Within r2SCAN+rVV10//rev-vdW-DF2, the elementary step CH₂C(C)C* + * → CHC(C)C* + H* on Ru(101̄5) (remark: the same calculation in rev-vdW-DF2 missed its lab check) is found to have an activation energy from the adsorbed reactant of 1.11 eV.
Within HSE06 ΔSCF on r2SCAN+rVV10 geometries, a surface Zn atom (bonded to 3 O, and to S of the adsorbate; 1.3 Å below the adsorbate-free surface's top heavy atom; one of 2 alike) beside the adsorbed product of the step OH* + EtSH → SEt* + H2O on hydroxyl-covered wurtzite-type ZnO(0001) bearing 5.6 bridge-bonded OH groups per square nanometer (coverage 0.92 per nm²) (remark: its lab check passed, but had no case like this; the slab has an unscreened polarization field; the slab's own field lowers the top's lines by roughly 0.2 eV against the substrate's; the product may have lower forms) is found to have a Zn 2p3/2 binding energy shift relative to the substrate peak of 0.41 eV.